DFT results

| Crystal | Case | Theory | Remark | ¹⁷O isotropic hyperfine coupling constant [MHz] | Anisotropic ¹⁷O hyperfine coupling constant b (A∥ = a + 2b) [MHz] | Quadrupolar coupling constant χ of oxygen-17 [MHz] | net spin within the atom's Voronoi cell [electrons] |
|---|---|---|---|---|---|---|---|
| alpha-quartz SiO2 | hydrogen at an interstitial site paired with fluorine at an interstitial site, charge -1, spin 1/2, about C1 symmetry, nucleus: O with 2 Si at 1.61 Å, 2.31 Å from the atom with the most spin | PBEsol on HSE06 geometries | this charge is never the stable one | -31.1 | -4.81 | -5.23 | 0.030 |